Simulation summary

When Na3Ni3AsO8 [P-1] is calculated with r²SCAN+U shifted to the HSE06 gap, the calculated onset above band gap is 0.14 eV, the onset of direct absorption at 10 per μm is 2.14 eV and the efficiency of an ideal solar cell 0.5 μm thick by direct absorption is 25.0 %.

We ran r²SCAN on Rb2HfO3 [Cmcm] and found that its mean Bader charge (Rb) is 0.84 e, its mean Bader charge (Hf) is 2.52 e and its mean Bader charge (O) is -1.40 e.

We ran r²SCAN+rVV10 on Ba4AgTlI2 [P2/m] and found that its net spin moment (with spin-orbit coupling) is 0.71 μB per formula unit.

When CePaV2O8 [C2] is calculated with r²SCAN+U, the magnetic moment is 0.2 μB/atom.

We ran r²SCAN on Ca5Si2N6 [C2/c] and found that its electron effective mass is 0.52 m_e.

When C5H6N2OS [P2_1/c] is calculated with r²SCAN+rVV10, the mean Bader basin volume (C) is 8.3 Å³, the mean Bader basin volume (H) is 5.1 Å³, the mean Bader basin volume (O) is 17.4 Å³, the mean Bader basin volume (N) is 13.0 Å³ and the mean Bader basin volume (S) is 32.2 Å³.

When Pd2Ag4Au3 [C2/m] is calculated with r²SCAN, the interband ε2 (0.5 eV) is 87, the interband ε2 (0.75 eV) is 30, the interband ε2 (1 eV) is 22, the interband ε2 (1.25 eV) is 16, the interband ε2 (1.5 eV) is 14 and the interband ε2 (2 eV) is 12.

We ran r²SCAN+rVV10 on ordered Cs0.5K0.5InI4 [R-3] and found that its mean Bader basin volume (Cs) is 44.4 Å³, its mean Bader basin volume (K) is 23.1 Å³, its mean Bader basin volume (In) is 21.7 Å³ and its mean Bader basin volume (I) is 55.2 Å³.